Ca3YCo8P8 (P4/mmm, no. 123) was studied in r²SCAN, where its 4d orbital population per Y atom (occupied states) equals 2.3, its 3d orbital population per Co atom (occupied states) equals 8.0, its occupied Co 3d band centre relative to EF equals -2.24 eV, its 3p orbital population per P atom (occupied states) equals 3.9 and its occupied P 3p band centre relative to EF equals -4.92 eV.
Within r²SCAN+rVV10, WMo3Te4Se4 (P3m1) is found to have a 5p orbital population per Te atom (occupied states) of 4.1, a barycentre of the filled part of the Te 5p band referenced to the valence band edge Ev of -3.27 eV, a 4p orbital population per Se atom (occupied states) of 4.2 and a barycentre of the filled part of the Se 4p band referenced to the valence band edge Ev of -3.81 eV.
TiZn16 (Cmcm, no. 63) was studied in r²SCAN, where its 3d orbital population per Ti atom (occupied states) equals 3.6, its occupied Ti 3d band centre relative to EF equals -1.48 eV, its 3d orbital population per Zn atom (occupied states) equals 10 and its occupied Zn 3d band centre relative to EF equals -7.88 eV.
Within r²SCAN+rVV10, Re2O5(SO4)2 (Pbcm, no. 57) is found to have a 5d orbital population per Re atom (occupied states) of 3.9, a barycentre of the filled part of the Re 5d band referenced to the valence band edge Ev of -4.97 eV, a 3p orbital population per S atom (occupied states) of 1.3, a barycentre of the filled part of the S 3p band referenced to the valence band edge Ev of -6.07 eV, a 2p orbital population per O atom (occupied states) of 4.7 and a barycentre of the filled part of the O 2p band referenced to the valence band edge Ev of -2.87 eV.
Within r²SCAN, Ti5Ga2As2 (Cmce) is found to have a 3d orbital population per Ti atom (occupied states) of 2.9, an occupied Ti 3d band centre relative to EF of -1.65 eV, a 4s orbital population per Ga atom (occupied states) of 1.2, an occupied Ga 4s band centre relative to EF of -6.88 eV, a 4p orbital population per Ga atom (occupied states) of 2.6 and an occupied Ga 4p band centre relative to EF of -2.55 eV.
Within r²SCAN+U, Cs2K4Fe2O5 (C2/m, no. 12) is found to have a 2p orbital population per O atom (occupied states) of 5.3 and a barycentre of the filled part of the O 2p band referenced to the valence band edge Ev of -1.84 eV.
Within r²SCAN+U, TlCrO3 (Pnma) is found to have a 2p orbital population per O atom (occupied states) of 5.0 and a barycentre of the filled part of the O 2p band referenced to the valence band edge Ev of -3.21 eV.
Within r²SCAN+U, Tl2UI2Br4 (C2/m, no. 12) is found to have a 5p orbital population per I atom (occupied states) of 5.2, a barycentre of the filled part of the I 5p band referenced to the valence band edge Ev of -1.12 eV, a 4p orbital population per Br atom (occupied states) of 5.3 and a barycentre of the filled part of the Br 4p band referenced to the valence band edge Ev of -2.04 eV.
NdAlGe2O7 (P21/c, no. 14) was studied in r²SCAN, where its 5d orbital population per Nd atom (occupied states) equals 1.1, its barycentre of the filled part of the Nd 5d band referenced to the valence band edge Ev equals -2.72 eV, its 3p orbital population per Al atom (occupied states) equals 0.7, its barycentre of the filled part of the Al 3p band referenced to the valence band edge Ev equals -3.75 eV, its 4s orbital population per Ge atom (occupied states) equals 0.6 and its barycentre of the filled part of the Ge 4s band referenced to the valence band edge Ev equals -7.30 eV.
Mg4Ir2B3 (C2/m, no. 12) was studied in r²SCAN, where its 5d orbital population per Ir atom (occupied states) equals 8.2, its occupied Ir 5d band centre relative to EF equals -3.54 eV, its 2p orbital population per B atom (occupied states) equals 3.0 and its occupied B 2p band centre relative to EF equals -4.01 eV.
Ni3As2Se2 (C2/m) was studied in r²SCAN, where its 3d orbital population per Ni atom (occupied states) equals 8.8, its occupied Ni 3d band centre relative to EF equals -2.48 eV, its 4s orbital population per As atom (occupied states) equals 1.8, its occupied As 4s band centre relative to EF equals -11.41 eV, its 4p orbital population per As atom (occupied states) equals 3.5 and its occupied As 4p band centre relative to EF equals -4.00 eV.
C18H10Br2N2O4 (P21/c, no. 14) was studied in r²SCAN+rVV10, where its 2p orbital population per N atom (occupied states) equals 3.5, its barycentre of the filled part of the N 2p band referenced to the valence band edge Ev equals -4.38 eV, its 4p orbital population per Br atom (occupied states) equals 5.0 and its barycentre of the filled part of the Br 4p band referenced to the valence band edge Ev equals -2.53 eV.
ScTiRuO6 (P-31c, no. 163) was studied in r²SCAN, where its 3d orbital population per Sc atom (occupied states) equals 1.1, its barycentre of the filled part of the Sc 3d band referenced to the valence band edge Ev equals -3.46 eV, its 3d orbital population per Ti atom (occupied states) equals 1.9, its barycentre of the filled part of the Ti 3d band referenced to the valence band edge Ev equals -3.86 eV, its 4d orbital population per Ru atom (occupied states) equals 5.5 and its barycentre of the filled part of the Ru 4d band referenced to the valence band edge Ev equals -4.26 eV.
Within r²SCAN+rVV10, K3SnAs3 (Cm, no. 8) is found to have a 3p orbital population per K atom (occupied states) of 6.0, an occupied K 3p band centre relative to EF of -15.12 eV, a 5s orbital population per Sn atom (occupied states) of 1.6, an occupied Sn 5s band centre relative to EF of -6.82 eV, a 5p orbital population per Sn atom (occupied states) of 2.5 and a 4s orbital population per As atom (occupied states) of 1.7.
RbTl3U2Se6 (C2/m, no. 12) was studied in r²SCAN+rVV10, where its 4p orbital population per Rb atom (occupied states) equals 6.0, its barycentre of the filled part of the Rb 4p band referenced to the valence band edge Ev equals -10.90 eV, its 6s orbital population per Tl atom (occupied states) equals 1.9, its barycentre of the filled part of the Tl 6s band referenced to the valence band edge Ev equals -5.00 eV, its 6p orbital population per Tl atom (occupied states) equals 0.9 and its 6d orbital population per U atom (occupied states) equals 2.3.
Within r²SCAN, Tl3ThF7 (Cm) is found to have a 6s orbital population per Tl atom (occupied states) of 1.9, a barycentre of the filled part of the Tl 6s band referenced to the valence band edge Ev of -1.78 eV, a 6p orbital population per Tl atom (occupied states) of 0.4, a barycentre of the filled part of the Tl 6p band referenced to the valence band edge Ev of -2.69 eV, a 6d orbital population per Th atom (occupied states) of 1.1 and a barycentre of the filled part of the Th 6d band referenced to the valence band edge Ev of -3.44 eV.
BaCuCl3 (P21/c, no. 14) was studied in r²SCAN+rVV10, where its 5p orbital population per Ba atom (occupied states) equals 6.0, its barycentre of the filled part of the Ba 5p band referenced to the valence band edge Ev equals -12.47 eV, its 3d orbital population per Cu atom (occupied states) equals 9.8, its barycentre of the filled part of the Cu 3d band referenced to the valence band edge Ev equals -0.91 eV, its 3p orbital population per Cl atom (occupied states) equals 5.7 and its barycentre of the filled part of the Cl 3p band referenced to the valence band edge Ev equals -3.54 eV.
Within r²SCAN, CsLu2CuS4 (Cmcm, no. 63) is found to have a 5p orbital population per Cs atom (occupied states) of 6.0, a barycentre of the filled part of the Cs 5p band referenced to the valence band edge Ev of -8.18 eV, a 5d orbital population per Lu atom (occupied states) of 1.9, a 4f orbital population per Lu atom (occupied states) of 14, a barycentre of the filled part of the Lu 4f band referenced to the valence band edge Ev of -5.00 eV and a 3d orbital population per Cu atom (occupied states) of 9.7.
Within r²SCAN+U, La3FeO7 (Cmcm) is found to have a 2p orbital population per O atom (occupied states) of 4.8 and an occupied O 2p band centre relative to EF of -1.74 eV.
C30H22N2O2S4 (P-1) was studied in r²SCAN+rVV10, where its 2p orbital population per C atom (occupied states) equals 2.7, its barycentre of the filled part of the C 2p band referenced to the valence band edge Ev equals -5.59 eV, its 1s orbital population per H atom (occupied states) equals 0.7, its barycentre of the filled part of the H 1s band referenced to the valence band edge Ev equals -6.03 eV, its 2p orbital population per O atom (occupied states) equals 4.6 and its barycentre of the filled part of the O 2p band referenced to the valence band edge Ev equals -4.66 eV.
Within r²SCAN, Zn2OF2 (Ibam, no. 72) is found to have a 3d orbital population per Zn atom (occupied states) of 9.9, a barycentre of the filled part of the Zn 3d band referenced to the valence band edge Ev of -4.54 eV, a 2p orbital population per O atom (occupied states) of 5.4, a barycentre of the filled part of the O 2p band referenced to the valence band edge Ev of -2.64 eV, a 2p orbital population per F atom (occupied states) of 5.8 and a barycentre of the filled part of the F 2p band referenced to the valence band edge Ev of -4.39 eV.
V3Pd2Pt3 (Immm, no. 71) was studied in r²SCAN, where its 3d orbital population per V atom (occupied states) equals 3.8, its occupied V 3d band centre relative to EF equals -2.04 eV, its 4d orbital population per Pd atom (occupied states) equals 9.2, its occupied Pd 4d band centre relative to EF equals -3.39 eV, its 5d orbital population per Pt atom (occupied states) equals 8.9 and its occupied Pt 5d band centre relative to EF equals -4.06 eV.
Within r²SCAN, LuPb2 (I4/mmm, no. 139) is found to have a 5d orbital population per Lu atom (occupied states) of 2.0, an occupied Lu 5d band centre relative to EF of -2.30 eV, a 4f orbital population per Lu atom (occupied states) of 14, an occupied Lu 4f band centre relative to EF of -5.65 eV, a 6s orbital population per Pb atom (occupied states) of 1.6 and an occupied Pb 6s band centre relative to EF of -8.37 eV.
Within r²SCAN+rVV10, C12H13NO8 (P-1, no. 2) is found to have a 2p orbital population per C atom (occupied states) of 2.5, a barycentre of the filled part of the C 2p band referenced to the valence band edge Ev of -4.78 eV, a 1s orbital population per H atom (occupied states) of 0.6, a barycentre of the filled part of the H 1s band referenced to the valence band edge Ev of -5.61 eV, a 2p orbital population per O atom (occupied states) of 4.7 and a barycentre of the filled part of the O 2p band referenced to the valence band edge Ev of -3.22 eV.